{"formula": "orthorhombic Bi₂S₃ (bismuth(III) sulfide)", "sg": "#56", "experiment": "Bi2S3 (Pnma): smallest direct gap 1.7 eV (electrodeposited film)", "xc": "HSE06", "theoretical Eg^dir [eV]": 2.417}
{"formula": "monoclinic BInN₂", "sg": "#12", "xc": "LDA", "theoretical Eg^dir [eV]": 0.194}
{"formula": "Sb2Se2Te", "sg": "R-3m", "case": "at 0.5 GPa", "xc": "optB88-vdW", "theoretical Eg^dir [eV]": 0.177}
{"formula": "dry ice (carbon dioxide)", "xc": "DD-RSH-CAM", "theoretical Eg^dir [eV]": 12.59}
{"formula": "C34H20F4O2", "sg": "P-1", "case": "at 4.5 GPa", "xc": "HISS", "theoretical Eg^dir [eV]": 1.649}
{"formula": "tetragonal Pb₅S₂SeTe₂", "sg": "#107", "case": "under an applied pressure of 2 GPa", "xc": "r2SCAN", "theoretical Eg^dir [eV]": 0.587}
{"formula": "triclinic C₁₀H₁₂Sb₂O₄", "sg": "#2", "xc": "TASK", "theoretical Eg^dir [eV]": 4.630}
{"formula": "monoclinic HgN₂", "sg": "#12", "case": "under an applied pressure of 0.5 GPa", "xc": "MN15", "theoretical Eg^dir [eV]": 1.767}